How well do first-principles methods describe Na2Zn3(SeO3)4·2H2O (C2/c)?

Density. Calculations give 3.83 g/cm³ with r2SCAN+rVV10. Experiment gives 3.589 g/cm³ (calculated from X-ray cell).